La<sub>6</sub>CoAu<sub>2</sub>N in No. 14 by DFT (r2SCAN) => volume per atom 27.3 Å³/atom
FeTi<sub>2</sub>O<sub>5</sub> (ferrous dititanate) in No. 15 by r2SCAN+U => mean Fe spin moment together with the spin it induces in its surroundings 4 μ_B
La<sub>3</sub>BiN in No. 194 by r2SCAN+rVV10 => ω<sub>p</sub> 2.96 eV, Fermi-surface rms average of v<sub>F</sub> 3.86 ×10⁵ m/s, λ × ρ<sub>0</sub> 23.7 ×10⁻¹⁶ Ω m², smallest intraband plasma frequency 2.89 eV, maximum Drude plasma frequency 3.09 eV, resistivity scaling figure of merit ρλ for the best axis 20.0 ×10⁻¹⁶ Ω m²
Y<sub>3</sub>Ir<sub>2</sub>PdSn<sub>3</sub> in No. 189 by DFT (r2SCAN) => avg. Im ε<sub>inter</sub> for λ from 800 to 2500 nm 24
K<sub>4</sub>CaNp<sub>3</sub>O<sub>12</sub> in No. 229 by DFT (r2SCAN) => formation energy per atom -2.92 eV atom⁻¹
Ba<sub>5</sub>PtAs<sub>2</sub>O in No. 36 by r2SCAN+rVV10 => distance to the convex hull 52 meV/atom, cohesive energy E<sub>c</sub> 4.46 eV atom⁻¹, ρ 6.01 g/cm3, spin-orbit-corrected formation energy per atom -1.523 eV atom⁻¹
LaAgPoS in R-3m by r2SCAN+rVV10 => distance to the convex hull 56 meV/atom, cohesive energy E<sub>c</sub> 4.58 eV atom⁻¹, ρ 6.99 g/cm3, spin-orbit-corrected formation energy per atom -1.303 eV atom⁻¹
C<sub>12</sub>H<sub>12</sub>N<sub>2</sub>O<sub>7</sub> in No. 18 by r2SCAN+rVV10 => c-axis hole effective mass 1.3 m₀, hole eff. mass (a direction) 6.5 m₀
C<sub>24</sub>H<sub>32</sub>CuN<sub>8</sub>O<sub>4</sub>S<sub>2</sub> in No. 2 by r2SCAN+rVV10 => total magnetic moment per atom 0.01 Bohr magnetons per atom
CsNi(CN)2Br in I4/mmm by DFT (r2SCAN) => electron eff. mass (ab plane) 28 m₀, c-axis electron effective mass 2.9 m₀
Mn<sub>5</sub>W(PO<sub>4</sub>)<sub>6</sub> in No. 1 by r2SCAN+U shifted to the HSE06 gap => principal refractive index at 589 nm (66° from a) 1.97, 589 nm refractive index for polarization 45° off the c-axis 2.10, principal refractive index at 589 nm (26° from a) 2.18
C<sub>26</sub>H<sub>22</sub>Bi<sub>2</sub>Br<sub>6</sub>S<sub>4</sub> in No. 2 by r2SCAN+rVV10 => n(C 2p) per atom summed over filled states 3.1, n(Bi 6s) per atom summed over filled states 2.0, band center ε_6s − E<sub>VBM</sub> of occupied Bi states -10.29 eV, n(Bi 6p) per atom summed over filled states 2.0, n(H 1s) per atom summed over filled states 0.7, band center ε_1s − E<sub>VBM</sub> of occupied H states -6.10 eV
Tl<sub>2</sub>SeOF<sub>4</sub> in No. 63 by r2SCAN+rVV10 => n(O 2p) per atom summed over filled states 4.8, band center ε_2p − E<sub>VBM</sub> of occupied O states -2.39 eV, n(F 2p) per atom summed over filled states 5.6, band center ε_2p − E<sub>VBM</sub> of occupied F states -3.30 eV
LaRuIrP2 in I-4m2 by DFT (r2SCAN) => ε<sub>2</sub> at 0.5 eV excluding the intraband (Drude) term 38, ε<sub>2</sub> at 0.75 eV excluding the intraband (Drude) term 20, ε<sub>2</sub> at 1 eV excluding the intraband (Drude) term 16, ε<sub>2</sub> at 1.25 eV excluding the intraband (Drude) term 12, ε<sub>2</sub> at 1.5 eV excluding the intraband (Drude) term 13, ε<sub>2</sub> at 2 eV excluding the intraband (Drude) term 16
Ti2MoSn in P4/mmm by DFT (r2SCAN) => reflectivity at 450 nm 57 %, reflectivity at 550 nm 55 %, reflectivity at 633 nm 57 %, reflectivity at 650 nm 57 %
BaPuF5 in P4/mmm by DFT (r2SCAN) => modulus of the Pu atomic spin moment with SO coupling 4.36 μ_B